DFT results

We ran r2SCAN+rVV10 with HSE06 band edges on a Na substitutional on Sr in NaCl-type strontium selenide (remark: further charges may be stable) and found that its transition level above valence band (0/-1) is 0.39 eV and its transition level below conduction band (0/-1) is 2.67 eV.

When a Cl substitutional on O in PX-phase lead titanate (8h position, fractional coordinates 0.26, 0.55, 0) is calculated with hybrid DFT (HSE06), the transition level above valence band (+1/0) is 2.78 eV and the transition level below conduction band (+1/0) is 0.73 eV.

When a Ru substitutional on Zr in monoclinic zirconia in P21/c, No. 14 is calculated with DD-RSH-CAM, the transition level above valence band (+3/+1) is 0.71 eV, the transition level below conduction band (+3/+1) is 5.56 eV, the transition level above valence band (-1/-2) is 4.50 eV, the transition level below conduction band (-1/-2) is 1.77 eV, the transition level above valence band (-2/-3) is 5.68 eV and the transition level below conduction band (-2/-3) is 0.59 eV.

When a Rb vacancy defect in Mo2O8RbSm in Pbcn, No. 60 is calculated with r2SCAN with HSE06 band edges (remark: further charges may be stable; 4f levels left out), the transition level above valence band (0/-1) is 1.26 eV and the transition level below conduction band (0/-1) is 3.85 eV.

We ran PBE0 on a Ga substitutional on Al adjacent to a Si substitutional on Al in 2H-aluminum nitride and found that its transition level above valence band (+1/-1) is 5.80 eV.

When a C vacancy defect in moissanite-6H (silicon carbide) (Wyckoff position 2b at (1/3, 2/3, 0.04)) is calculated with r2SCAN with HSE06 band edges, the transition level above valence band (+2/+1) is 1.69 eV, the transition level below conduction band (+2/+1) is 1.23 eV, the transition level above valence band (+1/0) is 1.92 eV, the transition level below conduction band (+1/0) is 0.99 eV, the transition level above valence band (0/-1) is 2.81 eV and the transition level below conduction band (0/-1) is 0.10 eV.

When a Ti vacancy defect in GaNi2SbTi2 in I-42d, No. 122 is calculated with r2SCAN with HSE06 band edges (remark: further charges may be stable), the transition level above valence band (0/-1) is 0.39 eV, the transition level below conduction band (0/-1) is 0.32 eV, the transition level above valence band (-1/-2) is 0.54 eV, the transition level below conduction band (-1/-2) is 0.17 eV, the transition level above valence band (-2/-3) is 0.61 eV and the transition level below conduction band (-2/-3) is 0.10 eV.

We ran hybrid DFT (HSE06) on a Sr substitutional on Na in sodium borohydride in P42/nmc, No. 137 and found that its transition level above valence band (+1/0) is 6.56 eV, its transition level below conduction band (+1/0) is 1.06 eV, its transition level above valence band (0/-1) is 7.23 eV and its transition level below conduction band (0/-1) is 0.39 eV.